First-principles data

PtTa8 (Fmmm), Ti-on-Ta substitution (next to 8 Ta), substitution level 1/32 by r2SCAN => DOS within ~0.4 eV of EF 0.874 states/eV per atom
ordered Hf0.5Ti1.5CN (Pmmm) by LDA => DOS within ~0.4 eV of EF 0.306 states/eV per atom